DFT results

compound  space group  system  theory  remark  result  expt.
TaW2Mo2  R-3m  Hf incorporated on the W sublattice (Hf_W), 1 in every 14 substituted  r2SCAN  -  average DOS within approximately ±0.4 eV of the Fermi level 0.424 states/eV per atom  -
CaZn  Pm-3m  (110) surface, 10.2 Å slab  HSE06  -  average DOS within approximately ±0.2 eV of the Fermi level 0.656 states/eV per atom  -
Sr2HgP2  Cmc2_1  As incorporated on the P sublattice (As_P) (8-fold site), 1 in every 12 substituted  HSE06  -  computed widest band gap in the vicinity of the Fermi level 1.000 eV; computed energy gap between occupied and unoccupied states 1.000 eV  -
ScAuIn  P-62m  (10-10) surface, 17.6 Å slab  PBEsol  -  computed energy gap 0.00 eV  -
Cr12Ga2Sn  I4/m  -  MACE-MPA-0 (machine-learned potential)  -  formation energy per atom 0.11 eV atom⁻¹  -
CrAlF6  R-3  (11-20) surface, 5.0 Å slab  HSE06  -  ionisation energy 10.11 eV  -
Ni4Ga3Ge  R3  neutral missing Ge atom (v_Ge), cell size N_atoms = 32  PBEsol  -  average DOS within approximately ±0.4 eV of the Fermi level 0.413 states/eV per atom  -
Zr3N2S  P6_3/mmc  Se incorporated on the S sublattice (Se_S), 1 in every 6 substituted  r2SCAN  -  average DOS within approximately ±0.4 eV of the Fermi level 0.286 states/eV per atom  -
TaTi5Fe2  P-4m2  -  AM05  doubtful: it includes the strain energy of another functional's geometry  energy relative to the composition-weighted average of Ta3Fe and Ti3Fe in their Pm-3n forms -6.024 meV/atom  -
Ca3Pt2In3  P-62m  (10-10) surface, 19.1 Å film  optB88-vdW  doubtful  average DOS within approximately ±0.2 eV of the Fermi level 0.577 states/eV per atom  -
LiZrRhSn  F-43m  Pd incorporated on the Rh sublattice (Pd_Rh), 1 in every 8 substituted  HSE06  -  computed widest band gap in the vicinity of the Fermi level 1.581 eV; computed energy gap between occupied and unoccupied states 0.000 eV  -
Sr2Ca6Ir  Fm-3m  (111) surface, 13.0 Å film  r2SCAN  -  surface energy per unit area 0.39 J/m2  -
IrCoGe2  P4/mmm  (110) surface, 6.2 Å slab  r2SCAN  -  average DOS within approximately ±0.2 eV of the Fermi level 0.482 states/eV per atom; spin polarisation in the vicinity of the Fermi level -17.71 %; maximum site-projected spin moment 1.221 μB  -
Mn2Zr2CGe2  I4/mmm  (100) surface, 5.7 Å slab  r2SCAN  -  work function φ 4.06 eV  -
Sc4RuAg  P4/mmm  neutral missing Ag atom (v_Ag), cell size N_atoms = 24  HISS  -  average DOS within approximately ±0.4 eV of the Fermi level 0.516 states/eV per atom  -
MnPdTe2  R3m  P incorporated on the Te sublattice (P_Te) (next to 3 Mn and 1 Pd), 1 in every 14 substituted  LDA  -  average DOS within approximately ±0.4 eV of the Fermi level 0.528 states/eV per atom; spin polarisation in the vicinity of the Fermi level 19.56 %; cell spin magnetic moment 23.98 μB; maximum site-projected spin moment 3.844 μB  -
VPt7  I4/mmm  (100) surface, 5.8 Å slab  HSE06  -  average DOS within approximately ±0.2 eV of the Fermi level 0.568 states/eV per atom; spin polarisation in the vicinity of the Fermi level 26.15 %; maximum site-projected spin moment 2.241 μB  -
Zr2Fe3Ni  P6_3/mmc  -  PBEsol+DMFT  -  largest persistent d-electron local moment in the paramagnet 0.834 μB; max. instantaneous d moment 1.956 μB  -
Ag2HgGeS3Se  Cm  (010) surface, 11.9 Å film  rMS-RPBEl  -  conduction band minimum below the vacuum level 4.75 eV  -
ZrNb2C3  Immm  (010) surface, 4.5 Å slab  HSE06  doubtful: it includes the strain energy of another functional's geometry  surface energy per unit area 1.76 J/m2  -
Te  P3_121  (0001) surface, 4.0 Å slab  HSE06  -  computed energy gap 0.00 eV  bulk Te (P3121): band gap 0.33 eV (298 K)
Mg2MnI6  P-31m  -  rVV10  doubtful  CBM effective mass 1.84 m_0  -
Ni5Pt3Si4  I-42m  -  r2SCAN  -  mass per unit volume 10.21 g/cm3; average nearest-neighbour interatomic distance 2.324 Å; lattice parameter along the a axis 5.378 Å; length of lattice vector c 11.14 Å; Pt–neighbour distance averaged over the 10 closest atoms 2.586 Å; Ni–neighbour distance averaged over the 10 closest atoms 2.571 Å  -
Pd2Au3In  Fddd  Ga incorporated on the In sublattice (Ga_In), doped with 25% gallium  AM05  -  average DOS within approximately ±0.4 eV of the Fermi level 0.361 states/eV per atom  -
ScMnGe  P4/nmm  (100) surface, 9.5 Å slab  r2SCAN  doubtful: it includes the strain energy of another functional's geometry  surface energy per unit area 1.72 J/m2  -
CaTaAs2  R-3m  Sr substituting for Ca, 1 in 7  r2SCAN  -  average DOS within approximately ±0.4 eV of the Fermi level 0.422 states/eV per atom  -
Sc4RhAu2Ag  R-3m  -  PBEsol  -  average DOS within approximately ±0.2 eV of the Fermi level 0.789 states/eV per atom; shear modulus (VRH average) 31.55 GPa; modulus of elasticity (Hill average) 86.85 GPa; elastic stiffness constant C11 170.5 GPa; elastic stiffness constant C12 96.93 GPa; elastic stiffness constant C13 83.97 GPa  -
RuCo3  P-3m1  (10-10) surface, 8.9 Å slab  SevenNet-0 (machine-learned potential)  -  surface energy per unit area 2.25 J/m2  -
Rb2RuCl4Br2  I4/mmm  -  LDA  -  net spin moment 0.22 μB per atom  -
PtCuAl4  C2/m  neutral Pt-on-Al antisite (next to 1 Cu and 3 Pt), 36-atom cell, from the pure elements  mBEEF  doubtful: it includes the strain energy of another functional's geometry  energy of formation 0.72 eV  -
MgAg8Sn2  C2/m  (110) surface, 11.8 Å film  PBEsol  -  average DOS within approximately ±0.2 eV of the Fermi level 0.343 states/eV per atom  -
YPtAg  Cmcm  -  PBEsol  -  cell volume per atom 19.8 Å3/atom  -